{"compound": "C10H8N2O2Te", "space_group": "P-1", "method": "HSE06+D3(BJ)", "remark": "doubtful", "orientationally averaged effective hole mass (harmonic average) [m_e]": 1.919}
{"compound": "CoV", "space_group": "Pm-3m", "method": "PBEsol", "atomic orbital magnetic moment (most magnetic element) [μ_B]": 0.037}
{"compound": "Ta3VO8", "space_group": "I-42m", "method": "PBEsol", "magnetic moment [μB/atom]": 0.33}
{"compound": "copper(I) dicyanamide (CuC2N3)", "space_group": "Cmcm", "system": "under uniaxial strain of -1% in the [001] direction", "method": "rev-vdW-DF2", "electron band mass [m_e]": 0.39}
{"compound": "Cu3TaS3Te", "space_group": "R3m", "system": "under uniaxial strain of +2% in the [1-100] direction", "method": "PBEsol", "mean atomic volume [Å3/atom]": 21.5}
{"compound": "Rh8Ga", "space_group": "I4/mmm", "method": "optPBE-vdW", "electronic DOS in a window of about ±0.2 eV centered on the Fermi energy [states/eV per atom]": 1.572}
{"compound": "PdCu4Ag", "space_group": "F-43m", "method": "MACE-MPA-0 (machine-learned potential)", "mean atomic volume [Å3/atom]": 13.5}
{"compound": "C7H6N2S8", "space_group": "C2", "method": "rVV10", "remark": "doubtful: a missing or small moment may come from starting with too little spin, or none", "electronic DOS in a window of about ±0.4 eV centered on the Fermi energy [states/eV per atom]": 0.124}
{"compound": "YScAl4N6", "space_group": "Pm", "system": "ε = +2.4% along [001], all other strain components zero", "method": "PBEsol", "electron band mass [m_e]": 0.34}
{"compound": "Nb2Ag", "space_group": "Fmmm", "method": "r2SCAN", "electronic DOS in a window of about ±0.2 eV centered on the Fermi energy [states/eV per atom]": 0.649, "average vF [10⁵ m/s]": 4.663}
{"compound": "GeSi4C5", "space_group": "P3m1", "method": "SCAN", "mean atomic volume [Å3/atom]": 10.6}
{"compound": "Zr2HgAl", "space_group": "I4/mmm", "method": "PET-OMat-S (machine-learned potential)", "lowest zone-centre optic mode frequency (negative when imaginary) [cm-1]": 105.4}